Calculated properties

compound, symmetry, case, method, remark, result
NbZrO4 (001) surface, #12, thickness t = 6.4 Å, r2SCAN, -, nearest-neighbor distance averaged over all atoms 1.954 angstrom; z_max − z_min of the slab's atomic positions 4.702 angstrom; shortest nearest-neighbor distance 1.880 angstrom
Ga2AuBa, -, "(001) surface slab, approximately 14 Å thick, indexed in the ordered unit cell, with Cd on the outermost Ga sites", PBEsol, -, nearest-neighbor distance averaged over all atoms 2.816 angstrom; thickness between the outermost atoms 13.87 angstrom; nearest-neighbour separation between a substitutional atom and the host film 2.753 angstrom
BaRu2O6, P-31m, "(11-20) surface, 7.9 Å film", r2SCAN, -, nearest-neighbor distance averaged over all atoms 1.927 angstrom; z_max − z_min of the slab's atomic positions 7.564 angstrom; shortest nearest-neighbor distance 1.708 angstrom
CrN2 (11-20) surface, #187, thickness t = 9.4 Å, r2SCAN, doubtful, nearest-neighbor distance averaged over all atoms 1.521 angstrom; z_max − z_min of the slab's atomic positions 8.187 angstrom; shortest nearest-neighbor distance 1.236 angstrom
PdTa (110) surface, #123, thickness t = 9.8 Å, r2SCAN, -, nearest-neighbor distance averaged over all atoms 2.748 angstrom; z_max − z_min of the slab's atomic positions 7.783 angstrom; shortest nearest-neighbor distance 2.720 angstrom
NiIr4 (100) surface, #87, thickness t = 14.9 Å, r2SCAN, -, nearest-neighbor distance averaged over all atoms 2.625 angstrom; z_max − z_min of the slab's atomic positions 14.11 angstrom; shortest nearest-neighbor distance 2.580 angstrom
AuK5P2 (11-20) surface, #166, thickness t = 8.3 Å, PBEsol, -, nearest-neighbor distance averaged over all atoms 2.896 angstrom; z_max − z_min of the slab's atomic positions 6.360 angstrom; shortest nearest-neighbor distance 2.369 angstrom
Au2Pd (10-11) surface, #166, thickness t = 3.7 Å, r2SCAN, -, nearest-neighbor distance averaged over all atoms 2.735 angstrom; z_max − z_min of the slab's atomic positions 2.410 angstrom; shortest nearest-neighbor distance 2.669 angstrom
CsAgSnCl6, P312, "(11-20) surface, 13.6 Å film", PBEsol, -, nearest-neighbor distance averaged over all atoms 2.515 angstrom; z_max − z_min of the slab's atomic positions 13.31 angstrom; shortest nearest-neighbor distance 2.283 angstrom
Sn2AgPd, -, "(11-20) surface slab, thickness ~10 Å, Bi replacing the outermost Sn atoms", PBEsol, -, nearest-neighbor distance averaged over all atoms 2.709 angstrom; thickness between the outermost atoms 8.703 angstrom; nearest-neighbour separation between a substitutional atom and the host film 2.759 angstrom
KGeVCl6 (11-20) surface, #149, thickness t = 13.0 Å, HSE06, -, nearest-neighbor distance averaged over all atoms 2.426 angstrom; z_max − z_min of the slab's atomic positions 12.89 angstrom; shortest nearest-neighbor distance 2.214 angstrom
InTa4 (100) surface, #12, thickness t = 20.3 Å, r2SCAN, -, nearest-neighbor distance averaged over all atoms 2.814 angstrom; z_max − z_min of the slab's atomic positions 18.52 angstrom; shortest nearest-neighbor distance 2.726 angstrom
Pd2InAl, P4/mmm, "(110) surface, 4.3 Å film", r2SCAN, -, nearest-neighbor distance averaged over all atoms 2.612 angstrom; z_max − z_min of the slab's atomic positions 2.364 angstrom; shortest nearest-neighbor distance 2.526 angstrom
Ge2C (110) surface, #141, thickness t = 14.7 Å, r2SCAN, -, nearest-neighbor distance averaged over all atoms 1.979 angstrom; z_max − z_min of the slab's atomic positions 13.42 angstrom; shortest nearest-neighbor distance 1.825 angstrom
Cu2AsSe2S, Cmc21, "(010) surface, 7.3 Å film", r2SCAN, -, nearest-neighbor distance averaged over all atoms 2.256 angstrom; z_max − z_min of the slab's atomic positions 4.983 angstrom; shortest nearest-neighbor distance 2.191 angstrom
ScIrAl2, Cmcm, "(001) surface, 14.0 Å film", r2SCAN, -, nearest-neighbor distance averaged over all atoms 2.536 angstrom; z_max − z_min of the slab's atomic positions 13.11 angstrom; shortest nearest-neighbor distance 2.429 angstrom